Simulation summary

1. bare a-HfO2 surface, surface Hf atom (bonded to 5 O, and to O of the adsorbate; 1.7 Å below the adsorbate-free surface's top heavy atom) beside intact adsorbed MeOH, at a coverage of 0.84/nm²: HSE06 ΔSCF on r2SCAN+rVV10 geometries (remark: its lab check passed, but had no case like this; one small patch, and a learned potential made the glass; at best metastable, as a reacted form is lower; less sure for a transition metal in a compound) hafnium 4f7/2 core-electron binding energy shift (ΔCEBE) from the same level in the substrate 0.58 eV